monoclinic HfO2 (P21/c), Sr on Hf's site next to interstitial Cu, charge 0, spin 1/2, about C1 symmetry, nucleus: Cu with 4 O at 1.90 to 1.93 Å and 2 Hf at 2.55 Å, part of the defect and with the most spin by PBEsol on HSE06 geometries -> ∫(ρ↑ − ρ↓) dV over the atom's Voronoi cell 0.503 electrons
4H-SiC (P63mc), Ga on Si's site next to a vacancy of C, 4H polytype, charge 0, spin 1/2, on the hexagonal site of Si and the quasi-cubic site of C, about Cs symmetry, nucleus: Si with 3 C at 1.87 to 1.91 Å, 3.19 Å from the atom with the most spin, mean of 2 alike by r2SCAN on HSE06 geometries -> ∫(ρ↑ − ρ↓) dV over the atom's Voronoi cell 0.105 electrons